A Li–Ga defect pair (Li_i–Ga_As) in gallium arsenide (GaAs) (charge 0, Cs but nearly C3v symmetry, local vibrational mode: the 2nd highest of 4) was studied in PBEsol at r²SCAN's lattice, where its harmonic wavenumber (64-site cell, one k-point) equals 343 cm-1.
B on Si's site next to Mg on Si's site in 4H-SiC in P63mc (4H polytype, charge -1, C1 symmetry, local vibrational mode: the highest of 3, mostly of atoms other than the defect's B, in a phonon gap) was studied in DFT (r2SCAN) (remark: its lab check passed, but had no case like this; the ground state's spin is unsure), where its harmonic wavenumber equals 706 cm-1, its harmonic wavenumber (¹⁰B in place of ¹¹B at the defect's B) equals 709 cm-1 and its harmonic wavenumber (¹³C in place of ¹²C at a C 1.76 Å from the defect's B) equals 697 cm-1.
Within r²SCAN+rVV10, the band of the Si-O stretch of OH bonded to Si (mixed with the bend of OH bonded to Si; the lower in wavenumber of 2 such; one mode per cell) at the reacting site after the step O-H* + Ru(EtCp)(dmpd) → O-Ru(dmpd)* + EtCpH (dmpd = 2,4-dimethylpentadienyl) on low-cristobalite SiO2(101) (single-silanol coverage: 4.9 nm⁻²) (computational cell 1.6 nm² in area) (remark: such values missed their lab check in r2SCAN+rVV10; the product may have lower forms) is found to have a harmonic wavenumber of 913 cm-1.
The band of the antisymmetric C-H stretch of CH3 bonded to Al and Ru (one mode per cell) at the reacting site after the step AlMe3 → AlMe2* + Me* on adsorbate-free Ru(0001) (computational cell 1.0 nm² in area) was studied in rev-vdW-DF2 (remark: such values missed their lab check in r2SCAN+rVV10; the product may have lower forms), where its harmonic wavenumber equals 2953 cm-1.
A vacancy–N defect pair (V_P–N_P) in gallium phosphide (GaP) (charge +3, Cs symmetry, local vibrational mode: the 2nd highest of 3) was studied in RPBE at r²SCAN's lattice, where its harmonic wavenumber (64-site cell, one k-point) equals 480 cm-1.
Within rev-vdW-DF2, the band of the Si-O stretch of O bonded to Ga and Si (mixed with the Si-O stretch of OH bonded to Si; one mode per cell) at the reacting site after the step O-Si(SiCl3)Cl2* + H2O → O-Si(SiCl3)Cl(OH)* + HCl (earlier: Si2Cl6 binds at O-H and loses Cl as HCl; SiCl3 = trichlorosilyl) on amorphous InGaZnO4 with 6.9 OH/nm² (computational cell 1.2 nm² in area) (remark: such values missed their lab check in r2SCAN+rVV10; one small patch, and a learned potential made the glass; the product may have lower forms) is found to have a harmonic wavenumber of 1011 cm-1.
A N–La defect pair (N_O–La_Hf) in ferroelectric orthorhombic hafnium oxide (charge 0, at a 4-fold site of O, C1 symmetry, local vibrational mode: the only one, mainly a stretch of O-N) was studied in DFT (r2SCAN) (remark: its lab check passed, but had no case like this; the structure may be metastable in r2SCAN; may lie within the host's longitudinal optical band), where its harmonic wavenumber equals 803 cm-1.
Within rev-vdW-DF2, the band of the bend of CH bonded to two C and Ru (mixed with the C-C stretch of CH bonded to two C and Ru; the 4th highest in wavenumber of 6 such; 2 modes per cell) at the reacting site after the step RuCp2 → Ru(C5H5)* + C5H5* on adsorbate-free Cu(111) (computational cell 0.9 nm² in area) (remark: such values missed their lab check in r2SCAN+rVV10; the product may have lower forms) is found to have a harmonic wavenumber (intensity-weighted mean) of 978 cm-1.
Within PBEsol at r²SCAN's lattice, C on O's site next to C on O's site in beta-Ga2O3 in C2/m (charge +1, at a 3-fold site of O, Ci symmetry, local vibrational mode: the only one, mainly a stretch of C-C) (remark: its lab check passed, but had no case like this) is found to have a harmonic wavenumber of 1612 cm-1.
Within DFT (r2SCAN), an O–Si defect pair (O_i–Si_Ge) in germanium (Ge) (at the measured lattice, charge 0, Cs symmetry, local vibrational mode: the 4th highest of 4, an asymmetric Ge-Si-Ge stretch) is found to have a harmonic wavenumber of 406 cm-1 and a harmonic wavenumber (³⁰Si in place of ²⁸Si at the defect's Si) of 395 cm-1.
A B atom occupying a Mg lattice site (B_Mg) in magnesium oxide (MgO) (charge 0, C3v symmetry, local vibrational mode: the 2nd highest of 2, 2-fold degenerate) was studied in RPBE at r²SCAN's lattice (remark: its lab check passed, but had no case like this), where its harmonic wavenumber equals 762 cm-1.
Within DFT (PBEsol), the band of the antisymmetric Mo-N stretch of N bonded to C and Mo (mixed with the C-N stretch of N bonded to C and Mo; rock of CH3 bonded to C; one mode per cell) at the reacting site after the step Si-H* + Mo(NtBu)2(NMe2)2 → Si-Mo(NtBu)2(NMe2)* + HNMe2 on Si(100)-(2×1)-H phase with all dimers doubly occupied as H–Si–Si–H (computational cell 1.2 nm² in area) (remark: the product may have lower forms) is found to have a harmonic wavenumber of 1111 cm-1.
Within DFT (PBEsol), the band of the Ir-H stretch of IrH bonded to 9 Ir and Si (one mode per cell) at the reacting site after the step SiH2Cl* → SiH2* + Cl* (earlier: SiH2Cl2 dissociates at its bond to Cl) on bare Ir(111) (1.0 nm² cell) (remark: such values missed their lab check in r2SCAN+rVV10; one H had left the Si atom beforehand, which the equation doesn't show; the product may have lower forms) is found to have a harmonic wavenumber of 2126 cm-1.
A H–vacancy defect pair (H_i–V_W) in 2H-tungsten diselenide in #194 (2H polytype, at the measured lattice, charge -2, Cs but nearly C2v symmetry, local vibrational mode: the highest of 3) was studied in DFT (r2SCAN), where its harmonic wavenumber equals 1239 cm-1 and its harmonic wavenumber (D in place of the defect's H) equals 878 cm-1.
Within rev-vdW-DF2, the band of the antisymmetric N-H stretch of weakly hydrogen-bonded NH2 bonded to Si (the higher in wavenumber of 2 such; one mode per cell) at the reacting site after the step N-H* + HfI4 → N-HfI3* + HI on β-Si3N4(0001) with 6.0 NH2 and 6.0 NH per nm² (1.5 nm² cell) (remark: such values missed their lab check in r2SCAN+rVV10; the product may have lower forms) is found to have a harmonic wavenumber of 3511 cm-1.
Within HSE06 at r²SCAN's lattice, a Si atom occupying a Zr lattice site (Si_Zr) in monoclinic zirconia (charge -1, C1 symmetry, local vibrational mode: the 2nd highest of 2, mainly a stretch of O-Si) (remark: its lab check passed, but had no case like this; may lie within the host's longitudinal optical band) is found to have a harmonic wavenumber of 859 cm-1.